First-principles data

triclinic SnF3 (space group P-1); r²SCAN+rVV10; energy of formation: -2.60 eV/atom